{"compound": "VMoTaO6", "space_group": "P-421m", "system": "(101) facet, 8.3 Å thick layer", "method": "PBEsol", "ionization energy [eV]": 4.81}
{"compound": "Ca2BN2F", "space_group": "Pnma", "system": "(001) facet, 5.0 Å thick layer", "method": "HISS", "ionization energy [eV]": 4.45}
{"compound": "Ag4SbSe4", "space_group": "C2/m", "system": "(110) facet, 7.4 Å thick layer", "method": "LDA", "ionization energy [eV]": 5.61}
{"compound": "CdZn4S2Te3", "space_group": "R3m", "system": "(11-20) facet, 8.3 Å thick layer", "method": "HSE06", "ionization energy [eV]": 6.02}
{"compound": "B7N4P3", "space_group": "Cm", "system": "isolated sheet, number of layers: 1", "method": "r2SCAN+D3(BJ)", "ionization energy [eV]": 4.29}
{"compound": "K2PdS2", "space_group": "Immm", "system": "(100) facet, 7.2 Å thick layer", "method": "SCAN+rVV10", "ionization energy [eV]": 3.13}
{"compound": "Y4SnTe4", "space_group": "C2/m", "system": "(010) facet, 8.6 Å thick layer", "method": "PBEsol", "ionization energy [eV]": 4.18}
{"compound": "Mg2ZnO3", "system": "thin (001)-oriented layer, thickness ≈ 13 Å, indexed as {100} in the underlying cubic cell", "method": "LDA", "ionization energy [eV]": 5.43}
{"compound": "AgF2H", "space_group": "R-3m", "system": "(11-20) surface, 7.4 Å film", "method": "revTPSS", "ionization energy [eV]": 5.93}
{"compound": "sodium aurate", "space_group": "Cmcm", "system": "(100) facet, 5.4 Å thick layer", "method": "PBEsol", "ionization energy [eV]": 4.40}
{"compound": "MgCu2SiSe4", "space_group": "I-42m", "system": "(100) facet, 11.3 Å thick layer", "method": "GAM", "ionization energy [eV]": 5.59}
{"compound": "ScAl5N6", "space_group": "P31m", "system": "(10-10) facet, 9.6 Å thick layer", "method": "LDA", "ionization energy [eV]": 6.17}
{"compound": "ZnAs2F12", "space_group": "P-1", "system": "isolated sheet, number of layers: 1", "method": "r2SCAN+D3(BJ)", "ionization energy [eV]": 11.17}
{"compound": "barium metavanadate", "space_group": "P21/c", "system": "(010) facet, 7.9 Å thick layer", "method": "LDA+U", "ionization energy [eV]": 6.42}
{"compound": "PbCdSe2", "space_group": "P63mc", "system": "(10-10) facet, 7.3 Å thick layer", "method": "HSE06@PBE", "ionization energy [eV]": 5.74}
{"compound": "Tl2SeI4", "space_group": "I4/mmm", "system": "(101) surface, 5.9 Å film", "method": "TASK", "ionization energy [eV]": 5.58}